Calculated properties

formula & space group & system & method & remark & ⁹³Nb HFC principal value (smallest in magnitude) [MHz] & principal component of A(⁹³Nb) with the second-largest absolute value [MHz] & ⁹³Nb HFC principal value (largest in magnitude) [MHz] & core contribution to the ⁹³Nb Fermi contact term [MHz] \\
\hline
monoclinic ZrO2 & P21/c & Nb on Zr's site next to interstitial F, charge +1, spin 1/2, about C1 symmetry, nucleus: Nb with 7 O at 1.91 to 2.33 Å, part of the defect, 3.91 Å from the atom with the most spin & HSE06 & transition-metal guests' couplings missed their lab check; a lower, rearranged state exists & 0.48 & 0.56 & 1.50 & 0.01 \\